Simulation summary

With DFT-PBEsol, we obtain for neutral Al_{Rh} in B2 AlRh in Pm-3m, #221 (32 atoms/cell) a mean outward displacement of first-shell atoms from the defect site of 0.059 Å and a maximum host-atom displacement Δr_max of 0.059 Å.
Calculations on neutral As_{P} in InBPAs in P3m1, #156 (36 atoms/cell) with DFT-PBEsol yield a mean outward displacement of first-shell atoms from the defect site of 0.081 Å and a maximum host-atom displacement Δr_max of 0.081 Å.
Calculations on neutral Si_{Ni} in PtNiSi in I-4m2, #119 (24 atoms/cell) with DFT-PBE yield a mean outward displacement of first-shell atoms from the defect site of 0.059 Å and a maximum host-atom displacement Δr_max of 0.059 Å.
Calculations on neutral V_{Te} (next to 4 Mg) in Mg3MnTe4 in P-4m2, #115 (32 atoms/cell) with DFT-PBE yield a mean outward displacement of first-shell atoms from the defect site of -0.290 Å and a maximum host-atom displacement Δr_max of 0.650 Å.